DFT results

crystal, space group, functional, remark, formation energy referenced to the P4/mmm phases of Sc3Ru2Au and Sc3Ru2Cu [meV/atom]
Sc6Ru4CuAu, I4/mmm, LDA, doubtful: it includes the strain energy of another functional's geometry, -1.423